DFT results

At the B1WC level, RbKMg2BiSb in No. 25 shows a theoretical band gap E_g of 1.41 eV.
At the PET-OMat-S (machine-learned potential) level, Hg2Ge2PAs3 in No. 5 (-0.5% (001) biaxial strain) shows an E_strained − E_unstrained of 0.382 meV per atom and a mean biaxial stress (tension positive) of -0.498 GPa.
At the r2SCAN meta-GGA level, MgCd3Te4 in No. 160 shows an electron band mass of 0.12 m_e.
According to r2SCAN meta-GGA, MnCo7 in No. 225 (under 3 GPa) (remark: doubtful) has a mean atomic volume of 11.0 Å^3/atom.
According to r2SCAN+rVV10, TaCoS5 in Cmcm has a formation energy from the elements of -0.70 eV atom⁻¹.
At the MS-PBEl level, ScNbMnFe in P42/mmc shows a D(E) averaged from about 0.2 eV below to about 0.2 eV above E_F of 0.830 states/eV per atom and a largest atomic spin magnetic moment of 0.004 μ_B.
At the OFR2 level, Pt2Au3 in No. 139 shows a mean atomic volume of 16.3 Å^3/atom.
According to EAM (force field), ZrTa4Mo in No. 38 (-1.5% (010) biaxial strain) has an E_strained − E_unstrained of 5.471 meV per atom and a mean biaxial stress (tension positive) of -3.154 GPa.
At the M06-SX level, Sr3Mg2Bi4 in No. 12 shows a theoretical band gap E_g of 0.00 eV.
According to PET-OMat-S (machine-learned potential), Ta3Co7NiAl in No. 156 has a lowest zone-center optical phonon frequency (negative if imaginary) of 26.33 1/cm.
According to HSE06 hybrid DFT, ZrPd5Zn in No. 123 has a theoretical band gap E_g of 0.00 eV.
According to r2SCAN meta-GGA, CoPt2Ni5 in No. 139 (ε_[001] = +0.75%, uniaxial) has a total magnetic moment per atom of 0.77 Bohr magnetons per atom.
According to SCAN, Al2B3P4As in No. 160 (-2% (0001) biaxial strain) has a theoretical band gap E_g of 0.30 eV.
At the r2SCAN meta-GGA level, Sc3Co2Zn in No. 123 (magnetic ordering: ferromagnetic) shows a D(E) averaged from about 0.4 eV below to about 0.4 eV above E_F of 0.508 states/eV per atom, a degree of spin polarisation around E_F of 17.43 % and a largest atomic spin magnetic moment of 1.254 μ_B.
According to PET-OMat-S (machine-learned potential), Ru4O5 in No. 63 has a lowest zone-center optical phonon frequency (negative if imaginary) of -116.0 1/cm.
At the DFT (PBEsol) level, Y3CoC4 in C2/m (on the lattice of Ca3CoC4) shows a bulk modulus K of 86 GPa.